r2SCAN run on suolunite (Ca2Si2O5(OH)2·H2O) (Fdd2) finished: H 1s electron count per atom (filled states) = 0.4, H 1s-band center vs. VBM (occupied states) = -6.22 eV, Si 3p electron count per atom (filled states) = 0.9, Si 3p-band center vs. VBM (occupied states) = -3.86 eV, O 2p electron count per atom (filled states) = 5.2, O 2p-band center vs. VBM (occupied states) = -2.32 eV
r²SCAN+U run on Cu2K2RbF7 (#139) finished: Rb 4p electron count per atom (filled states) = 6.0, Rb 4p-band center vs. VBM (occupied states) = -8.51 eV, K 3p electron count per atom (filled states) = 6.0, K 3p-band center vs. VBM (occupied states) = -11.64 eV, Cu 3d electron count per atom (filled states) = 9.1, Cu 3d-band center vs. VBM (occupied states) = -3.65 eV
r²SCAN+U run on V2FeO6 (#15) finished: Fe 3d electron count per atom (filled states) = 6.1, Fe 3d-band center vs. VBM (occupied states) = -3.59 eV, V 3d electron count per atom (filled states) = 2.9, V 3d-band center vs. VBM (occupied states) = -5.07 eV, O 2p electron count per atom (filled states) = 4.8, O 2p-band center vs. VBM (occupied states) = -4.17 eV
r2SCAN run on AgPtScY (#99) finished: Y 4d electron count per atom (filled states) = 2.1, Y 4d-band center vs. EF (occupied states) = -2.44 eV, Sc 3d electron count per atom (filled states) = 1.8, Sc 3d-band center vs. EF (occupied states) = -2.38 eV, Pt 5d electron count per atom (filled states) = 9.0, Pt 5d-band center vs. EF (occupied states) = -3.63 eV
r2SCAN run on Ir2Ru3Nb3 (#47) finished: Nb 4d electron count per atom (filled states) = 4.1, Nb 4d-band center vs. EF (occupied states) = -3.04 eV, Ru 4d electron count per atom (filled states) = 7.2, Ru 4d-band center vs. EF (occupied states) = -2.78 eV, Ir 5d electron count per atom (filled states) = 7.8, Ir 5d-band center vs. EF (occupied states) = -3.32 eV
r²SCAN+rVV10 run on C6H3O2NCl2 (#2) finished: N 2p electron count per atom (filled states) = 1.8, N 2p-band center vs. VBM (occupied states) = -7.83 eV, Cl 3p electron count per atom (filled states) = 5.0, Cl 3p-band center vs. VBM (occupied states) = -2.88 eV
r²SCAN+rVV10 run on CdBiO2At (#11) finished: O 2p electron count per atom (filled states) = 5.1, O 2p-band center vs. VBM (occupied states) = -3.02 eV, At 6p electron count per atom (filled states) = 5.5, At 6p-band center vs. VBM (occupied states) = -1.53 eV
r2SCAN run on LaCm2N3 (#12) finished: number of electrons in occupied 5f states per curium atom = 7.1, band center ε_5f − EF of occupied Cm states = -2.53 eV, N 2p electron count per atom (filled states) = 4.0, N 2p-band center vs. EF (occupied states) = -2.33 eV